Formula; Symmetry; Case; Functional; Remark; Result
indium monoantimonide; F-43m, no. 216; slip by 1/2[1-10] on (111), on the shuffle plane, slip plane stretched equibiaxially by 2%; HSE06 on r²SCAN geometries; "not checked against measurements; the cell has little or no gap"; unstable SFE with both in-plane and out-of-plane relaxation 745 mJ/m²
4H-SiC; P63mc; Cr on C's site, 4H polytype, quasi-cubic (k) C site, charge +1, 3 unpaired electrons, Cr relaxed off the site, like an interstitial beside a vacancy, no free-carrier scattering, 1e20 defects/cm³, averaged over directions; HSE06 (partly with r²SCAN force constants) + T-matrix and Boltzmann transport; "the same calculation in r2SCAN missed its lab check on dopants that give free carriers; the defect's scattering is probably a little low; leaves out scattering by the defect's spin or reorientation; from a small supercell, whose images affect the defect strongly"; "lattice thermal conductivity reduction at 300 K 66 %; extra thermal resistivity at T = 300 K 4.2 m K/kW"
scandium-doped wurtzite AlN (50% of cation sites) with dopants filling consecutive basal planes in turn; -; Al24Sc24N48 supercell, zero stress, monodomain; r²SCAN; -; "piezoelectric constant e33 1.66 C m⁻²; piezoelectric constant e31 -0.51 C m⁻²; piezoelectric constant e15 -0.31 C m⁻²; clamped-film piezoelectric coefficient e31,f -1.45 C m⁻²"
the aqueous reaction CH3C(O)OOH + Si(OH)3(SnH3) → CH3COOH + Si(OH)3(OSnH3); -; undissociated molecules at 1 mol/L in pure water, no explicit solvent; ωB97M-V/C-PCM//B3LYP-D4; checked against only a few measurements; reaction Gibbs energy Δ_rG at 25 °C -463.7 kJ/mol
Mg substituting for Ni at the Σ5 (310)[001] symmetric tilt grain boundary in CsCl-type NiAl; -; 1.29 solute atoms per nm²; r²SCAN + Landauer transport; "this method missed its lab check on pure metals' clean boundaries; may not be converged"; "impurity-induced excess boundary resistance (resistance × area) 0.088 fΩ m²; area-specific resistance 0.663 fΩ m²; average probability of electron reflection 39.9 %; Landauer conductance per unit area 0.6015 ×10¹⁵ S/m²"
α-cristobalite SiO2(101) with 4.9 single silanols per nm²; -; "reaction O-SiHCl2* + NH2 → O-SiCl2* + NH3 (hydrogen abstraction by a radical; following O-H* + SiHCl3 → O-SiHCl2* + HCl; the grafted Si is bonded to one O of the surface), 1.63 nm² cell"; r²SCAN+rVV10; -; "E_HOMO − E_vac of the slab after the reaction step with any gaseous product removed -6.32 eV; slab LUMO energy relative to vacuum after the reaction step (any gaseous product removed) -3.73 eV; net change over the step in the simulation cell's out-of-plane dipole (positive outwards, initial surface to final surface, any gas-phase product removed) -0.05 e Å"
SiH2F on the Si-terminated PtSi(011) surface (axes b < a < c); -; -; rev-vdW-DF2; this method missed its lab check; formation energy w.r.t. HF(g) + SiH4(g) + H2(g) -1.97 eV
rs-MgO (16-f.u. supercell, 4 Mg replaced with Sr); -; stress-free SQS, one configuration, sp. gr. Cm, pseudocubic c ≥ b ≥ a; LDA; the same calculation in PBEsol on the r2SCAN+rVV10 structure missed its lab check; "electronic dielectric constant along a 3.53; bb component of the electronic dielectric tensor 3.53; high-frequency dielectric constant along c 3.58"
single added Na atom in borophosphosilicate glass of composition B:P:Si = 3:2:14; -; q = +1 e, averaged over the simulation cells; r²SCAN; the glass is a bond-switching model; "Bader charge of sodium (Na) at the saddle point of the diffusion hop 0.91 e; total spin magnetic moment at the top of the migration barrier 0 μB; distance from Na to its nearest atom at the transition state of migration 2.27 angstrom; saddle-point strain energy of the amorphous network during migration 0.47 eV"
the gas-phase reaction GeEtCl3 → GeHCl3 + C2H4; -; -; ωB97M(2)//PBE0-D3(BJ); not checked against measurements; ΔH^‡(298 K), single step 368.3 kJ/mol
gaseous MnBr(CO)5; -; name: bromopentacarbonylmanganese; ωB97M-V without VV10//ωB97X-D3(BJ); -; total dipole moment 3.63 D
F occupying the oxygen site in a-InGaZnO4; -; O site, original bond lengths 1.89 Å (Ga), 2.07 Å (Zn), 2.13 Å (In), 2.15 Å (Zn); DD-PBE0; "a learned potential made the glass; not checked against measurements; one site in one model; includes a lasting rearrangement of the glass"; charge-state transition level (+/−) under the CBM -0.20 eV
SnNi3; Pmmn, no. 59; with lattice parameters ordered a < b; RPBE; not checked against measurements; "(ħω_p,a)² 20.6 eV²; squared Drude plasma frequency (ħω_p)² along b 14.4 eV²; ħ²ω_p² (Drude, E ∥ c) 18.5 eV²"
Si(100)-(2×1) passivated with one H per dimer atom (two per dimer); -; etch step Cl2(g) → Cl (on its neighbour Si) + Cl (on the site's own Si), with the surface's Si-Si (the named bond) parted (the first reaction of Cl2 near the Si-Si dimer bond of (*Si)2(*SiH)SiH), 1.18 nm² supercell; rev-vdW-DF2//r²SCAN+rVV10; not checked against measurements; "pre-reaction adsorption energy, negative for a bound state -0.20 eV; energy of the product relative to the separated reactants -3.24 eV"
dissociative electron capture by gaseous TiCl4(NH3) to give TiCl3(NH3) + Cl⁻; -; -; ωB97M-V//ωB97X-D3(BJ); not checked against measurements; thermodynamic threshold energy at 0 K -0.60 eV
H-terminated Si(001)-(2×1) except at the reaction site; -; "reaction Ge2H6(g) → GeH3* + GeH3* (dissociative adsorption; GeH3 goes to the Si atom and GeH3 to the P atom) at the two atoms of one dimer (bare Si and bare P), 2.36 nm² supercell"; r²SCAN+rVV10; -; "difference in zero-point energy between the transition state and the adsorbed state -0.07 eV; ZPE correction to the apparent activation barrier, measured from the separated reactants -0.04 eV; zero-point energy correction to the adsorption energy before reaction 0.02 eV; zero-point energy correction to the reaction energy from the separated reactants to the product 0.03 eV"
surface reaction Mo(NH2)F3(ads) → MoF3(ads) + NH2(ads) on Mo/N-terminated β-Mo2N(001); -; -; harmonic transition-state theory on optB88-vdW//rev-vdW-DF2; the same calculation in rev-vdW-DF2 missed its lab check on barriers; "log10 k_fwd (s⁻¹) at 200 °C 1.3; log10 k_fwd (s⁻¹) at 300 °C 3.4; log10 k_fwd (s⁻¹) at 400 °C 4.9; log10 of the reverse rate coefficient in s⁻¹ per surface site at 300 °C, for unit coverages of the reacting species 9.3"
polar o-phase (Pca21) ZrO2 (001) film with 5 layers of metal ions and vacuum on both sides; -; bare slab, polar direction along c, face labels follow the polarization of the bulk-truncated structure; HSE06 on r²SCAN+rVV10 geometries; "not checked against measurements; the film left that phase as it relaxed, and what it became depends on the search"; "surface excess energy per unit area relative to the parent crystal, averaged over both sides 1.656 J/m^2; energy difference E − E_m (m: bulk monoclinic P21/c phase) 614.5 meV per cation; vacuum level difference between the polar faces (positive minus negative) -0.28 eV"
NH2/NH-terminated amorphous Si3N4 (4.3 NH2/nm², 4.3 NH/nm²); -; "reaction RuO4 → RuO4* (in which the surface's Si-N bond parts) at a full inhibitor layer of acetylacetone (enol) (bound by Hacac + NH2* → C5H7O2* + NH3; 3.4 per nm²), in-plane cell area 1.16 nm², pressure of the gas 10 Pa"; transition-state theory on optB88-vdW//r²SCAN+rVV10; "not checked against measurements; from a constrained structure, not a true saddle; its edge-sharing tetrahedra may be unusually reactive; one patch of a glass that a learned potential made; the final products' energy is unknown; the slab has a lower form; with estimated vibrations"; "log10 of the net rate per site in s⁻¹ at 150 °C, for this reaction in the absence of competing ones -29.4; log10 of the net rate per site in s⁻¹ at 250 °C, for this reaction in the absence of competing ones -23.6; log10 of the net rate per site in s⁻¹ at 350 °C, for this reaction in the absence of competing ones -19.7"
N at the Σ11 [1-10] symmetric tilt grain boundary with (113) boundary plane in fcc Rh; -; interstitial solute, 1.19×10¹⁴ atoms/cm²; r²SCAN + Landauer transport; "this method missed its lab check on pure metals' clean boundaries; may not be converged"; "impurity-induced excess boundary resistance (resistance × area) 0.042 fΩ m²; area-specific resistance 0.236 fΩ m²; average probability of electron reflection 35.8 %; Landauer conductance per unit area 1.517 ×10¹⁵ S/m²"
elementary step Al(CH3)2Cl* + Ti(CH3)Cl3* → Al(CH3)2Cl2* + Ti(CH3)Cl2* on the Al-terminated (110) surface of γ-TiAl; -; -; harmonic transition-state theory on optB88-vdW//rev-vdW-DF2; "the same calculation in rev-vdW-DF2 missed its lab check on barriers; the saddle is only one stage's, and another may be higher; DFT didn't follow the whole path"; "log₁₀(k_1/s⁻¹), forward step, per site with θ = 1 for each adsorbed reactant, T = 200 °C 6.2; log₁₀(k_1/s⁻¹), forward step, per site with θ = 1 for each adsorbed reactant, T = 300 °C 7.6; log₁₀(k_1/s⁻¹), forward step, per site with θ = 1 for each adsorbed reactant, T = 400 °C 8.5; log10 of the reverse rate coefficient in s⁻¹ per surface site at 300 °C, for unit coverages of the reacting species 9.4"
bare Ru(0001) surface; -; full inhibitor layer of pyridine (bound by pyridine → pyridine*), 2.5 molecules per nm² in a 1.57 nm² surface cell; transition-state theory on rev-vdW-DF2//r²SCAN+rVV10; r2SCAN+rVV10 missed its lab check on layers' densities and losses; "decadic logarithm of the molecular desorption rate constant in s⁻¹ at 150 °C -4.8; decadic logarithm of the molecular desorption rate constant in s⁻¹ at 250 °C -0.4; decadic logarithm of the molecular desorption rate constant in s⁻¹ at 350 °C 2.5; decadic logarithm of the molecular desorption rate constant in s⁻¹ at 450 °C 4.6"
gaseous tetramethoxohafnium (Hf(OMe)4); -; Hf atom (bonded to 4 O), isolated molecule; RPBE ΔSCF on r²SCAN+rVV10 geometries; "its lab check passed, but lacked some of these elements; its calibration, in a metal, may not carry over; less sure for a transition metal in a compound"; Hf 4f7/2 core ionization energy (vacuum-level reference, calibrated using one measured peak) 21.25 eV
amorphous In-Ga-Zn oxide (In:Ga:Zn = 10:1:1); -; O atom (bonded to 3 In and 1 Ga at 2.01 to 2.20 Å), defect-free, quenched sample 3; HSE06 on r²SCAN geometries; "such values missed their lab check; a learned potential made the glass"; nuclear quadrupole coupling constant C_Q of ¹⁷O -2.11 MHz